Computed values

Calculations on Au2IrLa8C (space group P-1, no. 2) with r2SCAN meta-GGA yield an electrons per atom (filled shells, Au 5d) of 9.5, a band centre from the Fermi level (filled shells, Au 5d) of -4.94 eV, an electrons per atom (filled shells, C 2p) of 3.1 and a band centre from the Fermi level (filled shells, C 2p) of -1.93 eV. With r2SCAN meta-GGA, we obtain for Ir3TiY2Si4 (space group P-4m2, no. 115) an electrons per atom (filled shells, Y 4d) of 2.1, a band centre from the Fermi level (filled shells, Y 4d) of -2.83 eV, an electrons per atom (filled shells, Ti 3d) of 2.9, a band centre from the Fermi level (filled shells, Ti 3d) of -1.91 eV, an electrons per atom (filled shells, Ir 5d) of 8.1 and a band centre from the Fermi level (filled shells, Ir 5d) of -3.40 eV. With r2SCAN meta-GGA, we obtain for Bi3Sn3La10 (space group P-62m, no. 189) an electrons per atom (filled shells, Sn 5p) of 3.0, a band centre from the Fermi level (filled shells, Sn 5p) of -1.59 eV, an electrons per atom (filled shells, Bi 6s) of 1.6, a band centre from the Fermi level (filled shells, Bi 6s) of -10.93 eV, an electrons per atom (filled shells, Bi 6p) of 3.6 and a band centre from the Fermi level (filled shells, Bi 6p) of -2.54 eV. Calculations on AgKSbSe3 (space group P2_1/m, no. 11) with r2SCAN+rVV10 yield an electrons per atom (filled shells, K 3p) of 6.0, a band centre from the Fermi level (filled shells, K 3p) of -13.84 eV, an electrons per atom (filled shells, Ag 4d) of 9.8, a band centre from the Fermi level (filled shells, Ag 4d) of -3.95 eV, an electrons per atom (filled shells, Sb 5s) of 1.8 and a band centre from the Fermi level (filled shells, Sb 5s) of -8.64 eV. With r2SCAN+U, we obtain for FeNiAgF6 (space group P-31c, no. 163) an electrons per atom (filled shells, Ag 4d) of 9.9, a band centre from the valence band top (filled shells, Ag 4d) of -0.61 eV, an electrons per atom (filled shells, Ni 3d) of 8.1, a band centre from the valence band top (filled shells, Ni 3d) of -3.03 eV, an electrons per atom (filled shells, Fe 3d) of 5.5 and a band centre from the valence band top (filled shells, Fe 3d) of -7.01 eV. With r2SCAN meta-GGA, we obtain for Sn2AuPt (space group P-3m1, no. 164) an electrons per atom (filled shells, Sn 5p) of 2.6 and a band centre from the Fermi level (filled shells, Sn 5p) of -3.63 eV. With r2SCAN meta-GGA, we obtain for Zn12Rh5La2 (space group R-3m, no. 166) an electrons per atom (filled shells, La 5d) of 2.8, a band centre from the Fermi level (filled shells, La 5d) of -2.31 eV, an electrons per atom (filled shells, La 4f) of 0.2, a band centre from the Fermi level (filled shells, La 4f) of -1.75 eV, an electrons per atom (filled shells, Rh 4d) of 8.6 and a band centre from the Fermi level (filled shells, Rh 4d) of -2.46 eV. With r2SCAN meta-GGA, we obtain for GeS (space group P42/mnm) an electrons per atom (filled shells, Ge 4s) of 1.9, a band centre from the valence band top (filled shells, Ge 4s) of -7.51 eV, an electrons per atom (filled shells, Ge 4p) of 1.8, an electrons per atom (filled shells, S 3p) of 4.5 and a band centre from the valence band top (filled shells, S 3p) of -4.31 eV.